DFT results

Within r2SCAN+rVV10, CuHg2AlSe4 [I-4] is found to have an avg. Bader vol. (Cu) of 15.2 Å3, an avg. Bader vol. (Hg) of 26.2 Å3, an avg. Bader vol. (Al) of 6.5 Å3 and an avg. Bader vol. (Se) of 31.1 Å3.
Within r2SCAN+rVV10, ZnSb2F8 [C2/m] is found to have an avg. Bader vol. (Zn) of 8.6 Å3, an avg. Bader vol. (Sb) of 17.1 Å3 and an avg. Bader vol. (F) of 14.0 Å3.
PuH<sub>2</sub>Br<sub>6</sub> [C2/c, no. 15] was studied in r2SCAN+rVV10, where its avg. Bader vol. (Pu) equals 19.5 Å3, its avg. Bader vol. (H) equals 5.8 Å3 and its avg. Bader vol. (Br) equals 37.8 Å3.
Within r2SCAN meta-GGA, W<sub>4</sub>Ca<sub>3</sub>SrBa<sub>8</sub>O<sub>24</sub> [P-1, no. 2] is found to have an avg. Bader vol. (Ba) of 23.2 Å3, an avg. Bader vol. (Sr) of 15.0 Å3, an avg. Bader vol. (Ca) of 11.0 Å3, an avg. Bader vol. (W) of 8.5 Å3 and an avg. Bader vol. (O) of 14.0 Å3.
CuLa<sub>4</sub>Te<sub>3</sub> [Cmmm, no. 65] was studied in r2SCAN+rVV10, where its avg. Bader vol. (La) equals 25.1 Å3, its avg. Bader vol. (Cu) equals 33.6 Å3 and its avg. Bader vol. (Te) equals 41.9 Å3.
MnBaK<sub>2</sub>Br<sub>6</sub> [P2<sub>1</sub>/c, no. 14] was studied in r2SCAN+U+rVV10, where its avg. Bader vol. (K) equals 22.2 Å3, its avg. Bader vol. (Ba) equals 27.9 Å3, its avg. Bader vol. (Mn) equals 12.4 Å3 and its avg. Bader vol. (Br) equals 41.9 Å3.
Within r2SCAN meta-GGA, RuSc<sub>3</sub>C<sub>4</sub> [Immm, no. 71] is found to have an avg. Bader vol. (Sc) of 9.4 Å3, an avg. Bader vol. (Ru) of 16.3 Å3 and an avg. Bader vol. (C) of 11.9 Å3.
Within r2SCAN meta-GGA, Tl<sub>5</sub>Sr<sub>3</sub> [Cmcm, no. 63] is found to have an avg. Bader vol. (Sr) of 21.7 Å3 and an avg. Bader vol. (Tl) of 38.7 Å3.